Computed values

PBEsol on HSE06 geometries gives tantalum on the hafnium site (Ta_Hf) in ferroelectric orthorhombic HfO2 (q = -1, S = 1, approximate C1 symmetry) (remark: the electron may be partly the host's own) a net spin on all the Hf atoms of 0.31 electrons, a net spin on all the O atoms of 0.56 electrons and a net spin on all the Ta atoms of 1.13 electrons.